Calculated properties

compound	space group	case	theory	remark	result
SiH2(NMe2)2 adsorbed on Si(100)-(2×1), with one OH and one H on each dimer, and every OH on the same side of the row	-	coverage 0.85 per nm², intact	RPBE-D3//r²SCAN+rVV10	not checked against measurements	adsorption energy (negative if bound) -0.81 eV
a-InGaZnO₄ (low density, 5.24 g/cc)	-	O atom (bonded to 2 In and 1 Zn; 3.59 Å from the defect) at an O vacancy holding one H (charge -1; as H on metal; the missing O was bonded to 2 In and 2 Zn; nearest metals In at 1.7 Å, Zn at 1.8 Å, In at 2.1 Å, Zn at 2.3 Å and Ga at 3.4 Å)	DFT (r2SCAN)	not checked against measurements; a learned potential made the glass; it may ionize in a larger cell; metals trap two of the electrons, and in HSE06 such forms are almost never as stable as charge +1; without the cell's charged background, about 0.2 eV higher per unit of positive charge; with the core hole its sign may differ	initial-state O 1s binding-energy shift (relative to its element's mean in the defect-free film) -1.09 eV; initial-state O 1s binding-energy shift (relative to the same atom without the defect) -0.35 eV
ruthenium (101̄0) surface (hcp) with one fluorine adatom in each surface cell	-	cut with its top layer 0.78 Å above the next, 92 Å² surface cell	DFT (r2SCAN)	-	mean Ru-F bond length between added atoms and the substrate 2.11 Å
clean Si(001)-2×1	-	reaction SiHCl3(g) → SiCl3* + H* (dissociative adsorption) at the two atoms of one dimer (bare Ge and bare Ge), 2.36 nm² cell	r²SCAN+rVV10	-	length of the new Si-Ge bond in the product 2.35 Å; length of the new H-Ge bond in the product 1.54 Å
polar orthorhombic (Pca21) HfO2 with Si on 6.25% of the cation sites	-	clamped to the polar phase's (001) plane at +1% biaxial strain, in its own lowest orientation, one quasi-random Hf30Si2O64 cell	DFT (LDA)	not checked against measurements; the polar phase is strongly distorted	energy relative to the polar Pca21 film -6.1 meV per formula unit
pristine TiN(100) against an amorphous SiO₂ surface carrying 4.1 OH groups per nm²	-	initial uptake of tricarbonyl(trimethylenemethane)ruthenium after the inhibitor trimethoxy(propyl)silane (100 Pa; a full layer wherever it stays), precursor at 10 Pa	transition-state theory on r²SCAN+rVV10 (no better than guessing on published processes)	this method missed its lab check on sticking probabilities; first steps on ideal surfaces, not a film's selectivity; one patch of a glass that a learned potential made; the limits are for a further step that takes 1 s or no time; the reference surface relaxed to a lower form; the slab has a lower form; this approach missed its lab check on selectivity	lower limit of log10 of the uptake rate on TiN(100) over that on SiO2 (150 °C) -12.6; lower limit of log10 of the uptake rate on TiN(100) over that on SiO2 (250 °C) 3.7; lower limit of log10 of the uptake rate on TiN(100) over that on SiO2 (350 °C) 1.2; upper limit of log10 of the uptake rate on TiN(100) over that on SiO2 (150 °C) 0.3; upper limit of log10 of the uptake rate on TiN(100) over that on SiO2 (250 °C) 8.7; upper limit of log10 of the uptake rate on TiN(100) over that on SiO2 (350 °C) 10.1
amorphous Al₂O₃ surface bearing 7.2 OH groups per nm²	-	reaction MoCl5 → MoCl4* + Cl* at a full inhibitor layer of pyrrole (bound by pyrrole + OH* → C4H4N* + H2O; 2.7 per nm²), 1.11 nm² cell	r²SCAN+rVV10	one patch of a glass that a learned potential made; the slab has a lower form	reacting Mo-O distance at the transition state 2.09 Å; reacting Cl-Al distance at the transition state 2.40 Å; reacting Mo-Cl distance at the transition state 2.63 Å; reacting O-Al distance at the transition state 2.47 Å
reaction Cu(hfac)(cod)* → Cu(cod)* + hfac* on Cu(111)	-	cod: 1,5-cyclooctadiene, hfac: hexafluoroacetylacetonate	RPBE//rev-vdW-DF2	no saddle was found on the path; the reactant is unbound in this method, so this means little	energy of the proposed path's top above the adsorbed reactant 1.13 eV
Zr(NEtMe)4 adsorbed on bare α-quartz SiO2(0001), closed by siloxane bridges	-	coverage 0.70 per nm², intact	HSE06-D3//r²SCAN+rVV10	not checked against measurements	adsorption energy (negative if bound) -0.99 eV
the gas-phase dissociative electron attachment e⁻ + AlBrI → AlBr + I⁻	-	-	CCSD(T)//ωB97X-D3(BJ)	not checked against measurements	thermochemical threshold energy at 0 K -1.42 eV
amorphous HfO₂ surface bearing 6.7 OH groups per nm²	-	full inhibitor layer of trimethoxy(propyl)silane (bound by Si(nPr)(OMe)3 + H* → SiC5H13O2* + CH4O), 1.19 nm² cell, 2.5 molecules per nm²	HSE06-D3(BJ)//r²SCAN+rVV10	r2SCAN+rVV10 missed its lab check on layers' densities and losses; one patch of a glass that a learned potential made	mean reaction energy per molecule -1.01 eV; reaction energy of putting back the most weakly held molecule -0.63 eV
clean TiN(100) surface	-	reaction MoOF4 → MoOF4* (between the inhibitors) at a full inhibitor layer of butanethiol (bound by BuSH → C4H9S* + ½ H2; 5.6 per nm²), less one molecule per cell,, 1.78 nm² cell	optB88-vdW//r²SCAN+rVV10	not checked against measurements; the adsorbed precursor is ionized, so this holds only at about one per cell; the reference layer relaxed to a lower form; the top may be a constrained point on the way into the layer	activation barrier (from the adsorbed state) 0.47 eV
amorphous phase of In-Ga-Zn-O with 3:1:1 cation stoichiometry	-	Zn atom (bonded to 4 O; 3.62 Å from the defect) at an O vacancy (charge +2; the missing O was bonded to 3 In and 1 Ga; nearest metals Ga at 2.1 Å, In at 2.5 Å, In at 2.5 Å, In at 2.7 Å and In at 3.3 Å)	DFT (r2SCAN)	such values missed their lab check; a learned potential made the glass	quadrupole coupling C_Q of ⁶⁷Zn 31.7 MHz; field-gradient asymmetry η 0.32
β-Ga2O3	C2/m	C on O's site next to Ti on Ga's site, charge -1, at a 4-fold site of O and a 6-fold site of Ga, C1 symmetry, local vibrational mode: the only one	PBEsol at r²SCAN's lattice	its lab check passed, but had no case like this	harmonic wavenumber 907 cm-1
reaction CF₃SO₃H(g) + e⁻ → SO₂(OH)(g) + CF₃⁺(g) + 2e⁻	-	parent molecule: trifluoromethanesulfonic acid	ωB97M-V//ωB97X-D3(BJ)	not checked against measurements	thermochemical threshold energy at 0 K 11.85 eV
GaN(101̄0) with coadsorbed OH (one on each surface Ga) and H (one on each surface N)	-	etch step *Ga + *OH + HCl(g) + H2O(g) → *Ga-Cl + H2O(g) + H2O(g) (HCl turning OH into H2O, with H2O as the proton's relay), 0.99 nm² cell	RPBE//r²SCAN+rVV10	not checked against measurements	activation barrier (from an intermediate) 0.29 eV; transition-state energy (relative to the separated reactants) -0.05 eV; reverse barrier (from the adsorbed products) 0.60 eV; overall barrier (largest rise from any state to a later one, desorption included) 0.29 eV
gas-phase dissociative electron attachment e⁻ + ZnH(SiMe3) → Zn(SiMe3)⁻ + H	-	-	ωB97M-V//ωB97X-D3(BJ)	not checked against measurements	thermochemical threshold energy at 0 K 2.38 eV
reaction 10 TaN(s) + N2H4(g) → 2 Ta5N6(s) + 2 H2(g)	-	-	r²SCAN+rVV10//rev-vdW-DF2	not checked against measurements	electronic reaction energy -1.81 eV; reaction free energy with each gas at 1 bar (200 °C) -2.90 eV; reaction free energy with each gas at 1 bar (300 °C) -3.02 eV; reaction free energy with each gas at 1 bar (400 °C) -3.14 eV
RhCl adsorbed on the Rh(111) surface precovered with 6.0 × 10^14 N atoms/cm²	-	1.01 nm² cell	rev-vdW-DF2	this method missed its lab check on clean surfaces; the layer has a lower arrangement that the search missed	formation energy (against Rh(s), HCl(g) and H2(g)) 0.15 eV; change in adsorption energy from the clean surface (positive if weaker) -0.09 eV
CHCF* → CCF* + H* on Ir(111)	-	-	harmonic transition-state theory on optB88-vdW//rev-vdW-DF2	the same calculation in rev-vdW-DF2 missed its lab check on barriers	log10 of the forward rate constant in s⁻¹ (200 °C) -2.0; log10 of the forward rate constant in s⁻¹ (300 °C) 0.7; log10 of the forward rate constant in s⁻¹ (400 °C) 2.6; log10 of the backward rate constant in s⁻¹ (300 °C, per site at unit coverages) 6.3; log10 of the reaction probability per collision from the gas (300 °C) 0.0
reaction Hf(N(CH3)2)(Cp)* → Hf(Cp)* + N(CH3)2* on Si-terminated HfSi(210) (axes b < c < a)	-	-	r²SCAN+rVV10//rev-vdW-DF2	this method puts whole depositions too far uphill	reaction energy (each species adsorbed separately) 1.18 eV
bare wurtzite ZnO(10-10)	-	C atom (in C4H12HfN2; bonded to 3 H and N; C-N 1.47 Å; one of 3 alike) of the adsorbed product of the step Hf(NMe2)3* → Hf(NMe2)2* + NMe2* (earlier: Hf(NMe2)4 dissociates at its bond to NMe2), coverage 0.75 per nm²	r²SCAN ΔSCF on r²SCAN+rVV10 geometries	not checked against measurements; the product may have lower forms	core-level C 1s binding-energy shift (relative to C bonded to 3 H and N in gaseous Hf(NMe2)4) -0.33 eV; initial-state part of the C 1s shift (relative to C bonded to 3 H and N in gaseous Hf(NMe2)4) 0.76 eV; final-state (screening) part of the C 1s shift (relative to C bonded to 3 H and N in gaseous Hf(NMe2)4) -1.09 eV
NH₂/NH-terminated amorphous Si₃N₄ (4.3 NH₂/nm², 4.3 NH/nm²)	-	reaction N-H* + Si(nBu)(OH)3 → N-Si(nBu)(OH)2* + H2O (Si(nBu)(OH)3 = butyltrihydroxysilane), 1.16 nm² cell, gas at 10 Pa	transition-state theory on ωB97M-V//r²SCAN+rVV10	r2SCAN+rVV10 missed its lab check on sticking probabilities; its edge-sharing tetrahedra may be unusually reactive; one patch of a glass that a learned potential made; the slab has a lower form; with estimated vibrations	log10 of the net rate per site in s⁻¹, ignoring competing reactions (150 °C) -7.3; log10 of the net rate per site in s⁻¹, ignoring competing reactions (250 °C) -6.4; log10 of the net rate per site in s⁻¹, ignoring competing reactions (350 °C) -6.0; log10 of the net rate per site in s⁻¹, ignoring competing reactions (450 °C) -5.7
gaseous C2F5CN	-	name: pentafluoropropionitrile	ωB97M-V without VV10//ωB97X-D3(BJ)	-	dipole moment 1.42 D; mean static electronic polarizability 6.74 Å³